DFT results

r²SCAN gives a Si_i center in hexagonal AlHf4N3 [P63/mmc] a Si binding energy (one added atom) of -0.64 eV, a volume change on inserting one Si atom of 5.4 Å3 and a total magnetic moment of the cell with one extra Si atom relative to the pristine cell of 0.00 μB.

r2SCANh predicts that cubic BaMg15C8 [F-43m] has a calculated band-gap energy (incl. SOC) of 1.26 eV, a calculated density of 2.87 g/cm3 and an E_compound − E_competing phases of 372 meV/atom.

HSE predicts that rock-salt barium oxide [Fm-3m] has a total magnetic moment per atom of 0.00 μB/atom.

B3LYP gives Zn8In7AlP8S8 [R3m] a total magnetic moment per atom of 0.00 μB/atom.

r²SCAN predicts that rhombohedral MnNi4Zn3(11-20) surface [R-3m] has a work function φ of 4.70 eV.

G₀W₀@r2SCAN predicts that Rb3PSe4 [I-43m] has a calculated G₀W₀ quasiparticle band gap of 3.76 eV.

G₀W₀@r2SCAN gives Mg2InSbN4 [Pmn21] (start: r²SCAN) a lowest direct E_g^QP (G0W0 from r2SCAN) of 2.55 eV and an energy of the minimum direct gap above E_g in r²SCAN-based G₀W₀ of 0.00 eV.

r²SCAN predicts that triclinic CaBi4O8 [P-1] has a r2SCAN electronic dielectric constant of 5.88.

HSE06+D3 predicts that tetragonal ordered LiSn0.5Si0.5S2 [I-42m] has a calculated E_g^dir of 2.51 eV, a calculated band-gap energy (incl. SOC) of 2.20 eV, a calculated density of 3.21 g/cm3 and an E_compound − E_competing phases of 12 meV/atom.

r²SCAN predicts that tetragonal Hf2Rh3Cd(103) surface [P4/mmm] has a work function φ of 4.33 eV.

r²SCAN predicts that Ba7Sr5Mo4N16 [P21] has a calculated density of 5.22 g/cm3, an E_compound − E_competing phases of -5 meV/atom and a cohesive energy of the solid of 4.95 eV per atom.

HSE predicts that orthorhombic BaTm2O4 [Pnma] (remark: 4f levels left out) has a calculated energy gap of 4.81 eV.